Computed values

## CrCuSrS3 (space group Cmcm)
r2SCAN shifted to the HSE06 gap results
refractive index in the long-wavelength limit: 2.91
electronic dielectric constant: 8.49
refractive index at a wavelength of 589 nm: 2.99
optical anisotropy Δn in the long-wavelength limit: 0.390
birefringence Δn at 589 nm: 0.511
absorption threshold for vertical transitions at α = 1 μm⁻¹: 1.30 eV

## Ti9Na2O19 (space group C2/m)
r2SCAN meta-GGA results
valence-band separation Ev1 − Ev2: 0.32 eV

## Ag3BaSb2 (space group C2/m)
r2SCAN+rVV10 results
absorption cross section per unit volume of a small sphere in water from 400 to 700 nm: 12 μm²/μm³
absorption cross section per unit volume of a small sphere in water from 700 to 1350 nm: 4.7 μm²/μm³

## Ni9Y2Sr (space group R-3m)
r2SCAN meta-GGA results
stiffness coefficient c11: 196 GPa
stiffness coefficient c12: 104 GPa
stiffness coefficient c13: 84.5 GPa
stiffness coefficient c33: 225 GPa
stiffness coefficient c44: 55.2 GPa
stiffness coefficient c14: 12.0 GPa

## GaPd5Se (space group P4/mmm)
r2SCAN meta-GGA results
product of resistivity and electron mean free path along the least favourable axis: 18.3 ×10⁻¹⁶ Ω m²

## GaSnBrCl2 (space group P21/m)
HSE06 hybrid DFT results
computed smallest direct gap: 3.58 eV
computed energy gap including spin-orbit interaction: 3.44 eV
computed direct gap Eg,dir with spin-orbit coupling included: 3.52 eV

## Ti3O7H2 (space group C2/m)
r2SCAN+rVV10 results
average Bader charge of Ti: 2.34 e
average Bader charge of O: -1.18 e
average Bader charge of H: 0.63 e

## Ag2YLaSb4 (space group P4mm)
r2SCAN+rVV10 results
Ag 4d orbital occupancy per atom: 9.8
occupied Ag 4d band centre relative to EF: -4.82 eV
Sb 5s orbital occupancy per atom: 1.6
occupied Sb 5s band centre relative to EF: -9.27 eV
Sb 5p orbital occupancy per atom: 3.6
occupied Sb 5p band centre relative to EF: -2.66 eV